DFT results

HSE gives chalcopyrite ZnSiAs2 (I-42d) (-3.6% biaxial strain in the (110) plane) a calculated band gap of 1.28 eV. Experiment gives unstrained ZnSiAs2 (chalcopyrite, I-42d) a band gap of 1.7 eV (298 K). HSE gives Na2AgAuSe2 (P-6m2) a calculated band gap of 0.00 eV.